DFT (PBEsol) gives tetragonal Ni2AuIn (space group P4/mmm) a volume of 14.1 Å³ per atom.
MACE-MPA-0 (machine-learned potential) predicts that rhombohedral NaH3N3C3O3Cl (space group R3m) (remark: without LO-TO splitting) has a top optical phonon of 3152 cm⁻¹.